First-principles data

r2SCAN on r2SCAN+rVV10 geometries gives a surface W atom (bonded to 10 W, and to N and C of the adsorbate; 0.1 Å above the adsorbate-free surface's top heavy atom) beside reacted Hf(NMe2)4 (split into C8H23HfN4 (on W) and H (on W)) on clean W(110) (θ = 0.88 nm⁻²) (remark: other products may be lower) a Bader charge of W (ground state) of 0.23 e and a Bader charge of W (with the core hole, counting its charge) of -0.37 e.